Calculated properties

Formula	System	Functional	Remark	Result
interstitial F in amorphous Ga-Zn-O with an Ga/Zn atomic ratio of 5/1	Fermi level at the conduction band edge, relative to ½F2	DFT-r2SCAN	a learned potential made the glass; not checked against measurements	SD of E_form over sites (charge state -1) 0.18 eV
oxygen vacancy in amorphous mixed In–Al oxide, metal ratio In:Al = 2:1	Fermi level at the conduction band edge, relative to ½O2	DD-PBE0	a learned potential made the glass; not checked against measurements; some of its traps are shallow in r2SCAN, and may ionise in a larger cell	SD of E_form over sites (charge state 0) 0.56 eV